compound, case, method, remark, result
reaction Rh(EtCp)(chd)* → Rh(cyclo[C(CHCH3)CHCHCHCH])(chd)* + H* on Rh(111) precovered with 1.3 (EtCp) per nm², "1.57 nm² cell, chd: 1,3-cyclohexadiene", harmonic transition-state theory on r²SCAN+rVV10//rev-vdW-DF2, "the same calculation in rev-vdW-DF2 missed its lab check on clean surfaces' barriers; the slab's lower magnetic state isn't used; may be too fast, as any rise to the separated fragments isn't counted", log10 k_fwd (s⁻¹) at 200 °C 10.2; log10 k_fwd (s⁻¹) at 300 °C 10.7; log10 k_fwd (s⁻¹) at 400 °C 11.0
Nd-substituted m-phase ZrO2 (P21/c) with a Nd cation fraction of 6.25% and a compensating O-vacancy fraction of 1.56%, "clamped to the polar phase's (001) plane at +2% biaxial strain, in its own lowest orientation, one quasi-random Zr30Nd2O63 cell", r²SCAN+rVV10, -, mean atomic charge of O from Bader analysis -1.34 e
nitrogen substituting for oxygen in amorphous indium gallium zinc oxide (In:Ga:Zn = 2:2:1), "at an O site originally bonded to Ga at 1.85 Å, Ga at 1.86 Å, In at 2.25 Å", HISS, "a learned potential made the glass; not checked against measurements, and a related check on crystals missed; a single hole may be bound too weakly; one site in one model; includes a lasting rearrangement of the glass", trap depth Ec − Et (−/0) 0.79 eV
homogeneous gas reaction in which TiBr4 and In(CH3)3 swap ligands to yield Ti(CH3)Br3 and In(CH3)2Br, -, ωB97M-V//ωB97X-D3(BJ), -, ratio of the Eckart tunneling-corrected to the uncorrected rate constant for the highest TS at 100 °C 1; ratio of the Eckart tunneling-corrected to the uncorrected rate constant for the highest TS at 200 °C 1; ratio of the Eckart tunneling-corrected to the uncorrected rate constant for the highest TS at 300 °C 1; ratio of the Eckart tunneling-corrected to the uncorrected rate constant for the highest TS at 400 °C 1